1. MgSn$_2$As$_2$ in R-3m: PET-MAD-S 1.6 (machine-learned potential) shear modulus (Hill average) 26.36 GPa, Young's modulus (Hill average) 65.83 GPa, elastic constant C11 91.05 GPa, elastic constant C12 28.44 GPa, elastic constant C13 26.85 GPa, elastic constant C33 56.81 GPa
2. TiSe$_2$ in R-3m, (0001)-plane biaxial strain: +2.4%, cell clamped out of plane: DFT (LDA) mean Fermi velocity 3.092 10⁵ m/s